{"compound": "Na2FeGeS4", "space_group": "I-4", "method": "r2SCAN", "electron effective mass [electron masses]": 4.20}